With DFT-HSE06, we obtain for Cd2TeO (space group No. 115) (remark: doubtful: it includes the strain energy of another functional's geometry) an energy of mixing from CdTe and CdO in the F-43m structure of 192.6 meV/atom.